First-principles data

Within RPBE//r2SCAN+rVV10, the etch step *NbF3 + *F → NbF4(g) (the Nb is an adatom, and takes F from the terrace) on Nb(110) with a terrace F coverage of 7.3 nm⁻² (surface area of 1.23 nm² per cell) (remark: not checked against measurements; the open-shell product is less sure) is found to have a reaction energy (to the separated products) of 1.55 eV, a desorption energy of the gaseous product of 1.61 eV and a desorption energy of the gaseous product (from its lowest adsorbed form found) of 1.93 eV.
Within PBEsol, the band of the Ge-H stretch of GeH bonded to three Si (one mode per cell) at the reacting site after the step AsH3(g) → AsH2* + H* (at neighbouring atoms of two dimers in one row (bare Si and bare Ge)) on clean (2 × 1) Si(001) surface (in-plane cell area of 2.4 nm²) (remark: the product may have lower forms) is found to have a harmonic wavenumber of 2024 cm-1.